First-principles data

[r2SCAN] Zn3Sn [P-1]: real permittivity ε′ at 633 nm = -9.2, imaginary dielectric function ε_2(633 nm) = 32
[r2SCAN] Rh₂GeSb [P2₁/m, No. 11]: Sb quadrupolar coupling magnitude = 167 MHz, highest nuclear quadrupole resonance frequency of antimony = 44.4 MHz
[r2SCAN] BaSn₃ [P6₃/mmc, No. 194]: Ba 5d partial density of states at the Fermi level per eV per Ba atom = 0.30, Sn 5s partial density of states at the Fermi level per eV per Sn atom = 0.052, Sn 5p partial density of states at the Fermi level per eV per Sn atom = 0.36
[r2SCAN+rVV10] NpHAt₂ [R3m, No. 160], 237Np Mössbauer resonance: Np Mössbauer shift δ (w.r.t. NpAl₂) = 29 mm/s